DFT results

crystal, space group, system, functional, remark, result
gaseous CF3CN, -, name: trifluoroacetonitrile, ωB97M-V without VV10//ωB97X-D3(BJ), -, dipole moment 1.39 D; mean static electronic polarizability 4.75 Å³
V_O near the m-HfO2(001)/a-SiO2 interface, -, "3.4 Å from interface 1 on the m-HfO2 side, 3-fold Hf-coordinated site", HSE06, one site in one model; the defect moves or rebonds away from this site, "net spin moment (charge state +2) 0.00 μB; shortest distance across the vacancy, Hf-Hf (charge state +2) 3.33 Å"
amorphous SiO2 with 4.1 OH per 100 Å² of surface, -, "Mo(CO)6 adsorbed on a full inhibitor layer of acetic acid (bound by AcOH + OH* → C2H3O2* + H2O; 3.4 per nm²), less one molecule per cell,, 1.45 nm² periodic slab model", transition-state theory on HSE06-D3(BJ)//r2SCAN+rVV10, not checked against measurements; one patch of a glass that a learned potential made; the slab has a lower form; with estimated vibrations, Arrhenius activation energy of molecular desorption (250 °C) 0.54 eV; log10 of the rate constant of molecular desorption in s⁻¹ (150 °C) 10.0; log10 of the rate constant of molecular desorption in s⁻¹ (250 °C) 11.2; log10 of the rate constant of molecular desorption in s⁻¹ (350 °C) 12.0
alpha-aluminum oxide, "R-3c, No. 167", "H interstitial next to F incorporated on the O sublattice (H_{i}–F_{O}), charge +1, spin 1/2, about C1 symmetry, nucleus: O with 4 Al at 1.84 to 1.99 Å and 1 H at 2.04 Å, 2.04 Å from the atom with the most spin", PBEsol on HSE06 geometries, this charge is never the stable one, isotropic ¹⁷O hyperfine coupling a -39.7 MHz; axial ¹⁷O hyperfine coupling b (A∥ = a + 2b) -9.63 MHz; quadrupole coupling eQVzz/h of ¹⁷O 1.92 MHz; net spin on the atom (in its Voronoi cell) 0.056 electrons
"reaction Ir(OAc)(g) + e⁻ → Ir(g) + OAc⁺(g, rearranged) + 2e⁻", -, -, B2GP-PLYP-D3(BJ)//ωB97X-D3(BJ), not checked against measurements; a ground state's spin is unsure, thermochemical threshold energy at 0 K 10.68 eV
amorphous Ga2O3, -, "O atom (bonded to 3 Ga; 2.47 Å from the defect) at an O vacancy holding two H (charge 0; as two H on metals; the missing O was bonded to 3 Ga; nearest metals Ga at 1.6 Å, Ga at 1.8 Å, Ga at 2.7 Å, Ga at 2.8 Å and Ga at 3.4 Å)", LAK on r2SCAN geometries, such values missed their lab check; a learned potential made the glass, quadrupole coupling C_Q of ¹⁷O 5.32 MHz
oxygen vacancy near the a-Al2O3/a-SiO2 interface, -, "0.6 Å from interface 1 in a-Al2O3, coordinated by 1 Al and 1 Si", HISS, one site in one model; a lower structure may be missing; the same calculation in HSE06 missed its lab check, effective correlation energy U (charge +1) -1.25 eV
a-Al2O3/a-In3GaZn2O8 stack, -, O atom (bonded to 1 Sn at 2.11 Å and 2 In at 2.15 to 2.22 Å; bonded to the added Sn; 6.7 Å into the amorphous In3GaZn2O8 from the interface) at Sn on In's site with added H (charge +2; 7.1 Å into the amorphous In3GaZn2O8 from the interface) in a stack, r2SCAN ΔSCF on HSE06 geometries, atoms' shifts narrowly missed their lab check; one small model of the interface, core-level O 1s binding-energy shift (relative to the mean line inside the amorphous In3GaZn2O8 without the defect) 0.76 eV
Ti at the Σ5 (210)[001] symmetric tilt grain boundary in fcc Rh, -, "substituting for Rh 1.1 Å from the boundary plane, one solute atom per 0.81 nm²", r²SCAN, this method missed its lab check, segregation energy from a substitutional site in bulk Rh (negative if bound) -0.04 eV
tetragonal (P42/nmc) Hf0.5Zr0.5O2 doped with 6.25 at.% Ge (cation basis), -, "in-plane lattice fixed to the polar phase's (001) plane at +1% biaxial strain, most stable orientation of this phase, one Hf15Zr15Ge2O64 special quasirandom structure", r2SCAN+rVV10, "the tetragonal cell is distorted, and is tetragonal only on average", mean Born effective charge of Ge 3.95 e; mean Born effective charge of Hf 5.21 e; mean Born effective charge of Zr 5.30 e; mean Born effective charge of O -2.59 e
silver, "Fm-3m, No. 225", Rh replacing Ag at the peak of the γ-surface path for a 1/6[11-2] displacement on (111), PBEsol on r2SCAN geometries, not checked against measurements, "segregation energy (on the site nearest the fault plane, negative if bound) 0.076 eV; segregation energy (on the lowest site near the fault, negative if bound) 0.002 eV"
gas-phase ligand exchange MoH2Cp2 + AlCl3 → MoH2CpCl + AlCpCl2, -, -, PW6B95-D3(BJ)//ωB97X-D3(BJ), not checked against measurements, reaction enthalpy at 298 K 171.6 kJ/mol
o-hafnia, "Pca21, No. 29", "H interstitial next to C incorporated on the O sublattice (H_{i}–C_{O}), charge -1, at a 4-fold site of O, C1 symmetry, atom: the defect's C, with 1 H, 4 Hf and 3 O as neighbours", r²SCAN, -, "single-atom (Einstein) wavenumber (stiffest axis, with all other atoms held) 1035 cm-1; single-atom (Einstein) wavenumber (middle axis, with all other atoms held) 724 cm-1; single-atom (Einstein) wavenumber (softest axis, with all other atoms held) 592 cm-1"
gas-phase formation of TaHCl4 and SiH3SiH2Cl from TaCl5 and Si2H6 via ligand exchange, -, -, ωB97M-V//ωB97X-D3(BJ), -, Eckart tunneling factor at the highest transition state (100 °C) 1; Eckart tunneling factor at the highest transition state (200 °C) 1; Eckart tunneling factor at the highest transition state (300 °C) 1; Eckart tunneling factor at the highest transition state (400 °C) 1
a-InGaZnO4, -, "O atom (bonded to 1 In and 2 Ga; 2.96 Å from the defect) at an O vacancy holding two H (charge +2; as one H on metal and a hydroxyl; the missing O was bonded to 2 In and 1 Ga; nearest metals Ga at 1.8 Å, In at 2.1 Å, In at 3.0 Å, Ga at 3.7 Å and Ga at 3.7 Å)", LAK on r2SCAN geometries, such values missed their lab check; a learned potential made the glass, quadrupole coupling C_Q of ¹⁷O 4.82 MHz
bare wz-ZnO(10-10), -, "ligand transfer O* + COCl2 → O-COCl* + Cl*, which hands Cl to a top Zn atom (originally bonded to 3 O), in-plane supercell area: 1.34 nm2", r2SCAN+rVV10, -, zero-point correction to the activation barrier (from the adsorbed state) -0.02 eV; zero-point correction to the transition-state energy (relative to the separated reactants) 0.01 eV; zero-point correction to the adsorption energy before reaction 0.03 eV; zero-point correction to the reaction energy (from the separated reactants to the product) 0.05 eV
polar dissociation of an isolated TeO2Br molecule to TeOBr⁺ and O⁻ by electron impact, -, -, ωB97M-V//ωB97X-D3(BJ), not checked against measurements, thermochemical threshold energy at 0 K 9.89 eV
"slab model of the monoclinic ZrO2 (100) surface (P21/c, free-standing, 6 cation layers)", -, "p(1×2) cell, clean slab", r2SCAN+rVV10, not checked against measurements, surface stress along the cell's 5.23 Å edge (positive if tensile) 0.64 N/m; surface stress perpendicular to the cell's 5.23 Å edge (positive if tensile) -0.65 N/m; magnitude of the shear surface stress along the cell's 5.23 Å edge 0.00 N/m
"La2O3 (0001) facet (hexagonal phase, hydroxylated with OH, rearranged) with Br in place of OH at an areal density of 7.5 nm⁻²", -, "reaction OH(surface) + HBr(g) → Br(surface) + H2O(g), in-plane supercell area: 1.20 nm2", HSE06//r2SCAN+rVV10, "not checked against measurements; a rebuilt layer, which a real surface needn't reach", mean reaction energy (from zero up to this coverage) -0.94 eV; mean reaction energy (from 5.0 per nm² up to this coverage) -1.07 eV
Pd adatom defect in free-standing monolayer MoS2 (2H phase), -, -, rev-vdW-DF2, not checked against measurements, binding energy of the free neutral atom to the sheet (positive if bound) 2.34 eV
"Y:HfO2 (polar Pca2_1, 12.5% cation substitution, adjacent cation planes ⊥ a filled in sequence, compensating vacancies on 3.12% of O sites)", -, unstrained Hf28Y4O62 supercell, LDA, -, lattice constant a 5.186 Å; lattice constant b 5.031 Å; lattice constant c 5.042 Å
BN adsorbed on Mo(321), -, -, rev-vdW-DF2, -, net Bader charge on the adsorbate -1.33 e; work function change on adsorption (one adsorbate per 1.11 nm²) 0.12 eV; highest harmonic wavenumber of the adsorbate 1157 cm-1
bare Co(0001), -, "surface Co atom (bonded to 9 Co, and to Mo of the adsorbate; level with the adsorbate-free surface's top heavy atom) beside reacted Mo(CO)6 (split into C5MoO5 (on Co) and CO (on Co)), coverage 1.19 per nm²", r2SCAN ΔSCF on r2SCAN+rVV10 geometries, "its lab check passed, but had no case like this; its calibration, in a metal, may not carry over; other products may be lower; about the mean of a spin-split line", "core-level Co 2p3/2 binding energy (from the Fermi level, calibrated to one measured line) 778.40 eV"
the intermediate in the aqueous cleavage of the Si-N bond of Si(NH2)3-N(SiH3)2 (a cluster model of silicon nitride) by F⁻, -, "3 further explicit waters, etchant at 1 mol/L, associative path; at this point: adduct", ωB97M-V/SMD//B3LYP-D4, -, Si-N Wiberg bond order (bond to the leaving group) 0.66; intrinsic atomic orbital charge on the central Si 1.74 e; intrinsic atomic orbital charge on the leaving N -1.32 e; Si-F Wiberg bond order (new bond) 0.39
amorphous phase of In-Ga-Zn-O with 1:3:2 cation stoichiometry, -, "O atom (of a hydroxyl; neighbours Zn at 2.02 Å (which has 4 O), Ga at 2.14 Å (6 O), In at 2.28 Å (5 O); H at 0.972 Å; 0.97 Å from the defect) at interstitial H (charge +1; as a hydroxyl; nearest metals Zn at 2.4 Å, Zn at 2.5 Å, Ga at 2.6 Å, Zn at 2.7 Å and In at 2.7 Å)", r2SCAN with half a core hole, such values missed their lab check; a learned potential made the glass, shift of the onset of the O K-edge absorption (relative to the same atom without the defect) 1.76 eV; shift of the centroid of the O K-edge absorption (relative to the same atom without the defect) 1.33 eV
amorphous In-Ga oxide (In:Ga = 3:1), -, "random O atom, defect-free", LAK with a full core hole on r2SCAN geometries, such values missed their lab check; a learned potential made the glass, "onset of the O K-edge absorption (where the cross-section reaches 0.25 Mb, with 1 eV broadening, calibrated to ZnO's measured peak, mean over the 5 sites where it's bonded to 3 In and 1 Ga) 532.07 eV; onset of the O K-edge absorption (where the cross-section reaches 0.25 Mb, with 1 eV broadening, calibrated to ZnO's measured peak, mean over the 6 sites where it's bonded to 4 In) 531.73 eV; onset of the O K-edge absorption (where the cross-section reaches 0.25 Mb, with 1 eV broadening, calibrated to ZnO's measured peak, mean over the 6 sites where it's bonded to 1 In and 2 Ga) 532.25 eV; centroid of the O K-edge absorption (over 528 to 548 eV, with 1 eV broadening, calibrated to ZnO's measured peak, mean over 32 sites) 538.32 eV; centroid of the O K-edge absorption (over 528 to 548 eV, with 1 eV broadening, calibrated to ZnO's measured peak, lowest of 32 sites) 537.87 eV; centroid of the O K-edge absorption (over 528 to 548 eV, with 1 eV broadening, calibrated to ZnO's measured peak, highest of 32 sites) 538.85 eV"
TiF4 adsorbed on Ti5Si3(0001) exposing both Si and Ti atoms, -, -, optB88-vdW//rev-vdW-DF2, the same calculation in rev-vdW-DF2 missed its lab check; the program warned about an electronic state, "adsorption energy (negative if bound) -2.53 eV; formation energy (against Ti(s), HF(g) and H2(g)) -8.52 eV"
RhAl, Pm-3m, Mg on Al's site, LAK + defect scattering theory, not checked against measurements, residual resistivity in the dilute limit 0.763 μΩ cm per at.%
CH3C adsorbed on Al/Ni-terminated NiAl(110), -, periodic surface cell of 0.94 square nanometres, optB88-vdW//rev-vdW-DF2, not checked against measurements, "mean formation energy per adsorbate (1.1 per nm², against CH4(g) and H2(g)) 2.09 eV; mean formation energy per adsorbate (2.1 per nm², against CH4(g) and H2(g)) 2.11 eV; mean formation energy per adsorbate (3.2 per nm², against CH4(g) and H2(g)) 2.14 eV; mean formation energy per adsorbate (4.3 per nm², against CH4(g) and H2(g)) 2.19 eV; mean formation energy per adsorbate (5.3 per nm², against CH4(g) and H2(g)) 2.17 eV; mean formation energy per adsorbate (6.4 per nm², against CH4(g) and H2(g)) 2.18 eV"
gallium nitride, -, "B incorporated on the N sublattice (BN), orientationally averaged, +4 charge state, B displaced on relaxation into an interstitial–vacancy-like pair, without phonon–carrier scattering", r2SCAN + T-matrix and Boltzmann transport, "this method missed its lab check on dopants that give free carriers; the defect's scattering is probably a little low; rough, as a distortion around the defect is nearly unstable", threshold defect concentration (lowering the lattice thermal conductivity at 300 K by 10%) 9.1e+17 cm⁻³; threshold defect concentration (lowering the lattice thermal conductivity at 300 K by 50%) 1.5e+19 cm⁻³
"fluorinated monoclinic ZrO2(-111), with 18.0 F per nm²", -, "reaction Zr(Me2amd)* + F* + H(Me2amd)(g) → Zr(Me2amd)2* + HF(g) (Me2amd = N,N'-dimethylacetamidinate) at a top Zr atom (originally bonded to already come out onto the surface, 6.4 Å from its site, and has 6 F), in a rebuilt form of the surface, 1.33 nm² cell", RPBE//r2SCAN+rVV10, "not checked against measurements; includes a rearrangement of the surface; the surface has many rebuilt forms, and lower ones may exist; the surface is metastable, as it has a lower form", reaction energy of the ligand's uptake 0.69 eV
dissociation of adsorbed SiI2 into SiI* and I* on Si-terminated t-WSi2(112) (tetragonal), -, -, rev-vdW-DF2, not checked against measurements; a pose with a barely broken bond is lower, reaction energy (each species adsorbed separately) -0.32 eV